Relaxed structures from a DFT study of CH3CHOH adsorbed on Ru(0001) precovered with 9.8 O per nm²

They can include metastable forms and reference structures, such as a clean host or a free molecule. Learned potentials proposed many of the starting structures, and made any amorphous part.

A slab (C2H5O11Ru64), relaxed in rev-vdW-DF2 with the first 32 atoms held:
82
Lattice="10.8425 0 0 -5.4212 9.3898 0 0 0 22.5" pbc="T T F"
Ru 0 1.565 6
Ru 2.711 1.565 6
Ru 5.421 1.565 6
Ru 8.132 1.565 6
Ru -1.355 3.912 6
Ru 1.355 3.912 6
Ru 4.066 3.912 6
Ru 6.777 3.912 6
Ru -2.711 6.26 6
Ru 0 6.26 6
Ru 2.711 6.26 6
Ru 5.421 6.26 6
Ru -4.066 8.607 6
Ru -1.355 8.607 6
Ru 1.355 8.607 6
Ru 4.066 8.607 6
Ru 1.355 0.783 8.138
Ru 4.066 0.783 8.138
Ru 6.777 0.783 8.138
Ru 9.487 0.783 8.138
Ru 0 3.13 8.138
Ru 2.711 3.13 8.138
Ru 5.421 3.13 8.138
Ru 8.132 3.13 8.138
Ru -1.355 5.477 8.138
Ru 1.355 5.477 8.138
Ru 4.066 5.477 8.138
Ru 6.777 5.477 8.138
Ru -2.711 7.825 8.138
Ru 0 7.825 8.138
Ru 2.711 7.825 8.138
Ru 5.421 7.825 8.138
Ru -0.007 1.563 10.236
Ru 4.055 3.91 10.234
Ru -2.71 6.258 10.234
Ru 5.42 6.254 10.238
Ru 4.066 8.614 10.242
Ru 2.711 1.582 10.262
Ru 5.403 1.59 10.295
Ru 8.142 1.558 10.266
Ru -1.351 3.915 10.3
Ru 1.358 3.907 10.26
Ru 6.745 3.911 10.298
Ru 0.007 6.274 10.261
Ru 2.704 6.264 10.329
Ru -4.069 8.608 10.343
Ru -1.345 8.598 10.261
Ru 1.345 8.606 10.255
Ru 6.786 0.804 12.339
Ru 8.117 3.106 12.344
Ru 1.349 0.761 12.44
Ru 4.054 0.779 12.398
Ru 9.501 0.812 12.396
Ru -0.03 3.129 12.415
Ru -1.367 5.451 12.408
Ru 1.365 5.483 12.418
Ru 4.071 5.462 12.406
Ru 6.818 5.487 12.372
Ru -2.732 7.815 12.44
Ru 2.713 7.824 12.424
Ru 5.43 7.821 12.397
Ru 2.742 3.136 12.469
Ru 0.031 7.834 12.478
Ru 5.533 3.079 12.555
O 5.442 6.247 13.631
O 4.079 8.615 13.634
O 2.732 1.526 13.668
O -0.048 1.585 13.677
O 1.333 3.943 13.653
O 4.103 3.924 13.677
O -2.712 6.155 13.707
O 0.019 6.213 13.664
O -1.372 8.637 13.658
O 1.404 8.717 13.667
O 7.877 3.171 14.493
C 6.407 3.142 14.56
H 8.183 4.067 14.755
H 6.075 4.129 14.91
H 6.377 1.062 15.205
H 4.868 1.974 15.489
C 5.965 2.04 15.485
H 6.301 2.272 16.512

A slab (C2H5O11Ru64), relaxed in rev-vdW-DF2 with the first 32 atoms held:
82
Lattice="10.8425 0 0 -5.4212 9.3898 0 0 0 22.5" pbc="T T F"
Ru 0 1.565 6
Ru 2.711 1.565 6
Ru 5.421 1.565 6
Ru 8.132 1.565 6
Ru -1.355 3.912 6
Ru 1.355 3.912 6
Ru 4.066 3.912 6
Ru 6.777 3.912 6
Ru -2.711 6.26 6
Ru 0 6.26 6
Ru 2.711 6.26 6
Ru 5.421 6.26 6
Ru -4.066 8.607 6
Ru -1.355 8.607 6
Ru 1.355 8.607 6
Ru 4.066 8.607 6
Ru 1.355 0.783 8.138
Ru 4.066 0.783 8.138
Ru 6.777 0.783 8.138
Ru 9.487 0.783 8.138
Ru 0 3.13 8.138
Ru 2.711 3.13 8.138
Ru 5.421 3.13 8.138
Ru 8.132 3.13 8.138
Ru -1.355 5.477 8.138
Ru 1.355 5.477 8.138
Ru 4.066 5.477 8.138
Ru 6.777 5.477 8.138
Ru -2.711 7.825 8.138
Ru 0 7.825 8.138
Ru 2.711 7.825 8.138
Ru 5.421 7.825 8.138
Ru 0.013 1.583 10.258
Ru 2.718 1.556 10.284
Ru 5.407 1.571 10.261
Ru 8.128 1.559 10.273
Ru -1.346 3.904 10.259
Ru 1.336 3.925 10.318
Ru 4.079 3.907 10.255
Ru 6.759 3.911 10.26
Ru 0.019 6.244 10.268
Ru 2.701 6.248 10.255
Ru -2.707 6.257 10.259
Ru 5.418 6.252 10.259
Ru -4.07 8.625 10.269
Ru -1.361 8.634 10.254
Ru 1.352 8.61 10.291
Ru 4.064 8.61 10.27
Ru 8.1 3.188 12.339
Ru -2.735 7.823 12.329
Ru 5.48 7.786 12.329
Ru 1.335 0.742 12.411
Ru 6.874 0.748 12.433
Ru 9.412 0.718 12.42
Ru 5.484 3.157 12.413
Ru -1.399 5.465 12.414
Ru 4.109 5.477 12.356
Ru 6.768 5.551 12.383
Ru -0.033 7.801 12.406
Ru 2.731 7.927 12.41
Ru 4.07 0.772 12.482
Ru -0.03 3.124 12.517
Ru 2.707 3.133 12.501
Ru 1.363 5.506 12.504
O -0.066 1.443 13.649
O 5.556 1.578 13.65
O 2.848 6.377 13.644
O -1.42 8.53 13.645
O 2.674 1.503 13.681
O -1.532 3.904 13.693
O 1.354 3.929 13.717
O 4.189 3.972 13.671
O -0.052 6.292 13.674
O 2.726 9.376 13.827
C 6.384 6.05 14.46
O 5.605 7.325 14.458
H 5.698 5.258 14.796
H 4.688 7.135 14.758
H -2.643 7.051 15.142
H -2.69 5.288 15.405
C -3.295 6.207 15.405
H -3.67 6.374 16.43

A slab (C2H5O11Ru64), relaxed in rev-vdW-DF2 with the first 32 atoms held:
82
Lattice="10.8425 0 0 -5.4212 9.3898 0 0 0 22.5" pbc="T T F"
Ru 0 1.565 6
Ru 2.711 1.565 6
Ru 5.421 1.565 6
Ru 8.132 1.565 6
Ru -1.355 3.912 6
Ru 1.355 3.912 6
Ru 4.066 3.912 6
Ru 6.777 3.912 6
Ru -2.711 6.26 6
Ru 0 6.26 6
Ru 2.711 6.26 6
Ru 5.421 6.26 6
Ru -4.066 8.607 6
Ru -1.355 8.607 6
Ru 1.355 8.607 6
Ru 4.066 8.607 6
Ru 1.355 0.783 8.138
Ru 4.066 0.783 8.138
Ru 6.777 0.783 8.138
Ru 9.487 0.783 8.138
Ru 0 3.13 8.138
Ru 2.711 3.13 8.138
Ru 5.421 3.13 8.138
Ru 8.132 3.13 8.138
Ru -1.355 5.477 8.138
Ru 1.355 5.477 8.138
Ru 4.066 5.477 8.138
Ru 6.777 5.477 8.138
Ru -2.711 7.825 8.138
Ru 0 7.825 8.138
Ru 2.711 7.825 8.138
Ru 5.421 7.825 8.138
Ru 0.001 6.269 10.234
Ru 5.408 6.266 10.234
Ru -4.069 8.606 10.243
Ru -1.353 8.605 10.242
Ru -0.008 1.578 10.27
Ru 2.709 1.571 10.328
Ru 5.415 1.574 10.255
Ru 8.145 1.575 10.291
Ru -1.34 3.904 10.26
Ru 1.346 3.906 10.263
Ru 4.077 3.903 10.262
Ru 6.765 3.903 10.261
Ru -2.721 6.267 10.338
Ru 2.706 6.256 10.289
Ru 1.349 8.598 10.257
Ru 4.073 8.612 10.283
Ru 6.79 0.761 12.337
Ru 1.363 0.779 12.401
Ru 4.062 0.785 12.421
Ru 2.716 3.122 12.42
Ru 8.135 3.144 12.396
Ru -1.38 5.491 12.422
Ru 1.369 5.514 12.414
Ru 4.044 5.512 12.421
Ru 6.778 5.498 12.429
Ru -2.719 7.818 12.396
Ru 0.018 7.793 12.391
Ru 5.402 7.782 12.381
Ru 2.697 7.869 12.382
Ru 9.379 0.73 12.482
Ru 0.001 3.126 12.465
Ru 5.415 3.1 12.481
O -0.016 1.508 13.624
O -4.09 8.598 13.635
O -1.353 8.592 13.632
O 5.504 1.461 13.664
O -1.394 3.914 13.664
O 1.402 3.926 13.657
O 4.019 3.926 13.667
O 6.816 3.913 13.654
O 0.016 6.278 13.667
O 5.377 6.291 13.69
O 8.827 0.196 14.535
C 2.918 8.19 14.502
H 3.751 7.54 14.81
H 9.676 0.274 15.024
H 0.924 8.747 15.191
C 1.751 8.072 15.45
H 1.37 7.042 15.455
H 2.088 8.319 16.473

A slab (C2H5O11Ru64), relaxed in rev-vdW-DF2 with the first 32 atoms held:
82
Lattice="10.8425 0 0 -5.4212 9.3898 0 0 0 22.5" pbc="T T F"
Ru 0 1.565 6
Ru 2.711 1.565 6
Ru 5.421 1.565 6
Ru 8.132 1.565 6
Ru -1.355 3.912 6
Ru 1.355 3.912 6
Ru 4.066 3.912 6
Ru 6.777 3.912 6
Ru -2.711 6.26 6
Ru 0 6.26 6
Ru 2.711 6.26 6
Ru 5.421 6.26 6
Ru -4.066 8.607 6
Ru -1.355 8.607 6
Ru 1.355 8.607 6
Ru 4.066 8.607 6
Ru 1.355 0.783 8.138
Ru 4.066 0.783 8.138
Ru 6.777 0.783 8.138
Ru 9.487 0.783 8.138
Ru 0 3.13 8.138
Ru 2.711 3.13 8.138
Ru 5.421 3.13 8.138
Ru 8.132 3.13 8.138
Ru -1.355 5.477 8.138
Ru 1.355 5.477 8.138
Ru 4.066 5.477 8.138
Ru 6.777 5.477 8.138
Ru -2.711 7.825 8.138
Ru 0 7.825 8.138
Ru 2.711 7.825 8.138
Ru 5.421 7.825 8.138
Ru -0.008 1.565 10.237
Ru 2.711 1.568 10.242
Ru 4.065 3.922 10.232
Ru -2.705 6.254 10.237
Ru 5.4 1.588 10.298
Ru 8.14 1.558 10.261
Ru -1.353 3.924 10.277
Ru 1.358 3.916 10.293
Ru 6.745 3.91 10.287
Ru -0.003 6.258 10.261
Ru 2.713 6.273 10.278
Ru 5.409 6.251 10.254
Ru -4.066 8.614 10.343
Ru -1.35 8.597 10.262
Ru 1.355 8.6 10.276
Ru 4.061 8.616 10.258
Ru 6.781 0.81 12.339
Ru 8.113 3.11 12.328
Ru 1.348 0.789 12.417
Ru 4.055 0.768 12.402
Ru 9.485 0.799 12.401
Ru 2.737 3.145 12.394
Ru 0 3.176 12.356
Ru -1.337 5.424 12.413
Ru 1.334 5.421 12.43
Ru 6.802 5.483 12.365
Ru -2.73 7.822 12.441
Ru 5.453 7.846 12.421
Ru 5.534 3.075 12.547
Ru 4.074 5.456 12.467
Ru 0.006 7.841 12.506
Ru 2.727 7.856 12.5
O 2.702 1.577 13.64
O -0.037 1.693 13.628
O 5.492 6.255 13.648
O 4.073 3.855 13.669
O -2.701 6.141 13.675
O -0.002 6.146 13.687
O 2.673 6.199 13.67
O -1.403 8.64 13.688
O 4.136 8.67 13.683
O 1.369 8.761 13.688
O 7.868 3.185 14.481
C 6.401 3.142 14.556
H 8.164 4.089 14.731
H 6.058 4.128 14.899
H 6.394 1.068 15.226
H 4.873 1.965 15.492
C 5.97 2.045 15.492
H 6.297 2.294 16.517
